First-principles data

Formula	Space group	Case	Method	Remark	Result
rhombohedral Tm₆RuO₁₂	R-3, no. 148	(21-31) surface	r2SCAN	-	specific surface energy 1.02 J/m^2
orthorhombic PbTi₂O₆	Pbcn, no. 60	-	r2SCANh	without LO-TO splitting	maximum zone-center phonon frequency (no LO-TO splitting) 842 1/cm
tetragonal HoFe₂Si₂	I4/mmm, no. 139	-	r2SCAN	-	smallest principal plasma frequency 3.45 eV; max. eigenvalue of the ω_p tensor 4.87 eV; plasma energy along the a direction 3.45 eV; plasma frequency along the b axis 3.45 eV; plasma frequency for light polarized along c 4.87 eV; RMS Fermi velocity v_F,rms 5.86 10⁵ m/s
orthorhombic Mg₃Au₂In	Pmc2₁, no. 26	-	r2SCAN	-	V/N 19.6 Å³/atom